Simulation summary

VWP2 [P-3m1] was studied in r2SCAN, where its resistivity ρ at 300 K equals 21.0 μΩ·cm.
Al3PAs2 [P3m1] (under an applied pressure of 1.5 GPa) was studied in rSCAN, where its calculated smallest direct gap equals 2.785 eV.
NiPtIr2 [I-4m2] (under biaxial strain of -0.75% in the (001) plane) was studied in HSE06, where its atomic volume equals 13.3 A^3/atom.
Sc2InYN4 [P2/m] was studied in r2SCAN, where its me* equals 0.33 m₀.
Within optB88-vdW, Fe2Al3 [P-3m1] (on the lattice of Fe2Ga3) is found to have a mean density of states in a window of roughly ±0.2 eV centred on EF of 0.792 states/eV per atom, an electron spin polarization in an energy window around EF of -52.28 % and a largest on-site spin moment of 1.787 Bohr magnetons.
Within r2SCAN, FeAlH6 [R-3] is found to have a Hill shear modulus of 41.83 GPa, a VRH Young's modulus of 94.61 GPa, a second-order elastic constant C11 of 93.16 GPa, a second-order elastic constant C12 of 2.44 GPa, a second-order elastic constant C13 of 19.90 GPa and a second-order elastic constant C33 of 121.8 GPa.
Within HSE06+D3(BJ), La2TeSeS [P2/m] is found to have a calculated electronic band gap of 1.66 eV.
Within PBEsol, Co2AlSi2 [P-3m1] is found to have a resistivity ρ at 300 K of 8.4 μΩ·cm.
Al2PSb [R3m] (under an applied pressure of 3 GPa) was studied in r2SCAN, where its lowest ω_opt(Γ) (< 0 if imaginary) equals 43.31 cm-1, its average κL at room temperature equals 25.29 W m⁻¹ K⁻¹, its lattice thermal conductivity κ⊥ (normal to c) at room temperature equals 30.82 W m⁻¹ K⁻¹ and its isotopically pure lattice thermal conductivity κ_pure at room temperature, averaged over x, y and z equals 25.54 W m⁻¹ K⁻¹.
ZnSb2Se [R3m] (in the ZnSb2Te lattice) was studied in r2SCAN+D3(BJ), where its lowest ω_opt(Γ) (< 0 if imaginary) equals 35.72 cm-1.
Al3GaIn4Sb8 [I-4m2] was studied in PET-MAD-S 1.6+D3(BJ) (machine-learned potential), where its lowest ω_opt(Γ) (< 0 if imaginary) equals 32.90 cm-1, its average κL at room temperature equals 12.09 W m⁻¹ K⁻¹, its lattice thermal conductivity κ⊥ (normal to c) at room temperature equals 12.51 W m⁻¹ K⁻¹, its lattice thermal conductivity parallel to c (300 K) equals 11.25 W m⁻¹ K⁻¹ and its isotopically pure lattice thermal conductivity κ_pure at room temperature, averaged over x, y and z equals 12.17 W m⁻¹ K⁻¹.
Within vdW-DF3-opt2, Nb4Pd [Fmmm] is found to have an atomic volume of 17.1 A^3/atom.
NbOClBr2 [C2] (uniaxial [100] strain of -1.6%) was studied in r2SCAN+D3(BJ), where its lattice parameter a equals 12.80 Å, its b equals 3.901 Å, its unit cell dimension c equals 11.22 Å, its mass per unit volume equals 4.051 g cm⁻³, its ⟨dNN⟩ equals 2.193 Å and its distance from niobium to the closest atom in its first coordination shell equals 1.778 Å.
BaZrSe3 [Cmmm] (on the lattice of BaZrS3) was studied in PBEsol, where its lowest ω_opt(Γ) (< 0 if imaginary) equals -52.58 cm-1.
Mg7Se2Te5 [R3m] (+3.6% shear, axes [11-20] and [0001]) was studied in SCAN+rVV10, where its calculated electronic band gap equals 2.34 eV.
GaIn3As3Sb [Pmm2] was studied in PBEsol, where its atomic volume equals 28.2 A^3/atom.
Within PET-MAD-S 1.6 (machine-learned potential), Al3PdMg3Ge2 [P-62m] is found to have a lowest ω_opt(Γ) (< 0 if imaginary) of 101.0 cm-1.
Within PBEsol, Ga2MgTe3Se [P1] is found to have an average ε∞ of 8.754 and a static refractive index n(0) averaged over directions of 2.959.
Cs2CdSeS [Ima2] was studied in r2SCAN+D3(BJ)-ATM, where its atomic volume equals 36.4 A^3/atom.
magnesium metasilicate ilmenite (+6.75% shear, axes [11-20] and [0001]) was studied in MACE-MPA-0 (machine-learned potential), where its energy difference ΔE with respect to the unstrained lattice equals 12.12 meV/atom and its shearing stress equals 6.299 GPa.
SnLi2GeBr6 [R3] was studied in PBEsol, where its me* equals 0.87 m₀.
Within PET-OMAD-S+D3(BJ) (machine-learned potential), GaBNAs [P-6m2] is found to have a second-order elastic constant C44 of 1.94 GPa and a Poisson's ratio from the Hill-averaged bulk and shear moduli of 0.311.
Within r2SCAN+SOC, Zr2Nb3Sc [P-62m] is found to have a formation energy per atom of 0.23 eV atom⁻¹.
CoPdO2 delafossite (under biaxial strain of +1.2% in the (0001) plane) was studied in HSE06, where its lowest ω_opt(Γ) (< 0 if imaginary) equals 171.6 cm-1.